We ran HSE06 hybrid DFT on Rb₄HfO₄ [P1̄] and found that its calculated band gap is 4.09 eV.
We ran r2SCAN meta-GGA on the (21-31) surface of BaPd3Au2 [P6/mmm] and found that its vacuum work function is 4.08 eV.